Simulation summary

Sr10Bi4O3 (I4/mmm), (001) surface, ending in Sr2O over SrBi and, on the other side, ending in SrBi over O by r2SCAN+rVV10 -> surface energy γ̄ (mean of top and bottom surfaces) 0.27 J m-2, mean tensile surface stress τ (in-plane average) 1.5 N/m
1T-SnSe2, aluminum incorporated on the tin sublattice by r2SCAN+rVV10 with HSE06 band edges -> (-/0) charge transition level above the VBM 0.38 eV, (-/0) charge transition level below the CBM 0.92 eV
HgxPd1−xSe (x = 0.867) (F-43m), disordered solid solution by r2SCAN+rVV10 -> formation energy per atom -0.17 eV atom⁻¹
cubic Mg4P6N12Se(110) slab (I-43m), half a plane of P termination above 2 N, from the bulk band edges by r2SCAN -> E_vac − E_CBM 1.52 eV
orthorhombic Mg3(BO3)2 (Pnnm), oxygen vacancy, 8h site at (0.2, 0.7, 0.36) by DD-RSH-CAM -> (0/2+) charge transition level above the VBM 5.68 eV, (0/2+) charge transition level below the CBM 4.02 eV, (-/0) charge transition level above the VBM 8.13 eV, (-/0) charge transition level below the CBM 1.57 eV, (2-/-) charge transition level above the VBM 8.21 eV, (2-/-) charge transition level below the CBM 1.49 eV
monoclinic Ba2SrSnSe4(001) slab (P2/m), half a plane of BaSn termination above 2 Se by r2SCAN+rVV10 -> calculated E_gap at the surface 1.94 eV
tetragonal ZnGa2Se4 (P-42m), cobalt incorporated on the zinc sublattice by r2SCAN with HSE06 band edges (remark: further charges may be stable) -> spectral width of the emission at T = 300 K (e⁻ capture, initial q = +1) 0.27 eV
monoclinic CsMgCl3·6H2O(001) slab (C2/c), half a plane of CsCl2 termination above H, from the bulk band edges by r2SCAN -> E_vac − E_CBM 1.62 eV
2H-MoS2 (P6_3/mmc), phosphorus incorporated on the sulfur sublattice by HSE06 (remark: shallow levels aren't counted) -> only thermodynamically stable charge state -1 e
cubic Ag4(SO4)Te (P2_13), neutral oxygen vacancy, 4a site (0.28, 0.28, 0.28), O-rich conditions by r2SCAN -> formation energy 2.50 eV
orthorhombic Nd2NCl3(110) slab (Pbcn), half a plane of Cl termination above Cl by r2SCAN -> Cl surface-atom displacement along the outward normal, referenced to the slab center -0.20 Å
CsLiSO4 (Pnma), K on Cs's site, in the growth that favours it most by r2SCAN with HSE06 band edges (remark: The perfect crystal gains by a distortion that a defect or a carrier set off in another calculation, so it is probably unstable at 0 K, and these numbers are for the undistorted form) -> formation energy (charge 0, Fermi level at VBM) 0.34 eV, formation energy (charge -1, Fermi level at VBM) 7.57 eV
BaMo2O2(P2O7)2 (P21/c), (10-2) surface, ending in O (out of 3 O) over 2 O (out of 3 O) and P, from the bulk band edges by r2SCAN+U -> E_vac − E_CBM 5.96 eV
wurtzite BeO (P6_3mc), Ga(i) migration, q = +3 by HSE06 -> energy barrier for migration within the (0 0 1) plane 2.16 eV
tetragonal TiAl3 (I4/mmm), dilute In impurity by r2SCAN (remark: it replaces Al; with a chemical potential of -0.34 eV for the replaced atom) -> impurity solution energy relative to its pure element 0.36 eV
monoclinic CuAl(10-3) slab (P2_1/m), CuAl termination above CuAl by r2SCAN -> workfunction 4.62 eV
CdInSbTe (R3m), interstitial H by HSE06 -> (0/+) charge transition level above the VBM 0.81 eV, (0/+) charge transition level below the CBM 0.00 eV
MnV2O6 (C2/c), (110) surface, ending in O (out of VO) over V (out of VO) and 2 O by r2SCAN+U -> sphere-integrated magnetic moment of the topmost manganese atoms 4.08 μ_B
monoclinic Ba2SrRhO6(001) slab (C2/m), half a plane of Sr termination above O by r2SCAN -> Sr surface-atom displacement along the outward normal, referenced to the slab center -0.12 Å
triclinic CuNbO3F(001) slab (P-1), O termination above F, from the bulk band edges by r2SCAN -> E_vac − E_CBM 6.54 eV
monazite LaCrO4(011) slab, O termination above O and LaCr by r2SCAN+U -> occupied surface-state energy relative to the VBM 0.23 eV, scalar surface stress ½ Tr f (positive if tensile) 1.3 N/m
zircon-type TbPO4, chlorine incorporated on the oxygen sublattice, at the chemical potential limit most favorable to the defect by r2SCAN with HSE06 band edges -> formation energy with the Fermi level at midgap 2.97 eV
monoclinic Ag2Zn3F8 (C2/m), sulfur incorporated on the fluorine sublattice, atomic position 4i: 0.1, 0, 0.67 by r2SCAN with HSE06 band edges (remark: further charges may be stable) -> zero-phonon line (ZPL) for electron capture at q = 0 1.55 eV, lattice reorganization energy λ (e⁻ capture, initial q = 0) 1.37 eV, average phonon energy ⟨ħω⟩ for electron trapping at a defect of charge 0 43 meV, Huang–Rhys factor (lower bound) for electron capture in the 0 charge state 31.8, classical nonradiative multiphonon (NMP) barrier for electron capture in charge state 0 0.01 eV
orthorhombic Be2PN3 (Cmc2_1), nitrogen self-interstitial by r2SCAN with HSE06 band edges -> zero-phonon line (ZPL) for electron capture at q = 0 3.68 eV, lattice reorganization energy λ (e⁻ capture, initial q = 0) 0.90 eV, average phonon energy ⟨ħω⟩ for electron trapping at a defect of charge 0 123 meV, Huang–Rhys factor (lower bound) for electron capture in the 0 charge state 7.3, classical nonradiative multiphonon (NMP) barrier for electron capture in charge state 0 2.16 eV, Eem (radiative e⁻ capture, initial charge 0) 2.78 eV
Ag2InGaTe2Se2 (C2), (110) surface, ending in Ag over Te, from the bulk band edges by HSE06 -> ionization potential 5.59 eV
RbYS2 (R-3m), F on S's site, in the growth that favours it most by r2SCAN+rVV10 with HSE06 band edges -> formation energy (charge +1, Fermi level at VBM) -1.98 eV, formation energy (charge 0, Fermi level at VBM) 1.22 eV
o-HfO2 (Pca2_1), pair made of lanthanum incorporated on the hafnium sublattice and fluorine incorporated on the oxygen sublattice by r2SCAN (remark: the host may rearrange around F_O–La_Hf(+2)) -> (+/2+) charge transition level above the VBM -0.12 eV
CdxMg1−xSiAs2 (x = 0.25) (I-42d), disordered solid solution by r2SCAN -> average Cd–As bond length 2.65 Å, average Mg–As bond length 2.62 Å
tetragonal LiGe(103) slab (I4_1/amd), Li2Ge termination above Ge and LiGe by r2SCAN -> scalar surface stress ½ Tr f (positive if tensile) 0.3 N/m
triclinic BiNbO4, oxygen vacancy, atomic position 2i: 0.46, 0.17, 0.86 by HSE06 -> (0/2+) charge transition level above the VBM 2.86 eV, (0/2+) charge transition level below the CBM 0.99 eV
hexagonal elpasolite Cs2NaAlF6 (R-3m), (10-11) surface, ending in 2.5 F (out of 3 F) over Cs, from the bulk band edges by HSE06 -> E_vac − E_CBM -0.36 eV
monoclinic Hf2Zr2C3(20-1) slab (C2/m), Hf termination above C by r2SCAN -> Hf surface-atom displacement along the outward normal, referenced to the slab center -0.17 Å